1. Cu1 In5 S8 [C2]: r2SCAN average Bader volume of Cu 14.4 Å^3, average Bader volume of In 19.0 Å^3, average Bader volume of S 29.9 Å^3
2. Ni3 Pd3 Sn2 [Pmmm]: r2SCAN average Bader volume of Ni 12.0 Å^3, average Bader volume of Pd 16.1 Å^3, average Bader volume of Sn 15.3 Å^3